Simulation summary

optB88-vdW predicts that a neutral Al vacancy (V_Al) (site 3 of 5) in Pt₃NiCuAl₇ (No. 38) (24-atom cell, from the pure elements) (remark: doubtful: it includes the strain energy of another functional's geometry) has an E_form of 2.86 eV. DFT (r2SCAN) gives Bi substituting for Sc in NiAs-type ScTe (P63/mmc) (1 in 18) an a-axis length of 4.153 Å, a lattice constant c of 7.030 Å, an average distance from the dopant site to its 6 nearest neighbors of 3.174 Å and a volumetric strain based on volume per atom of 1.786 %.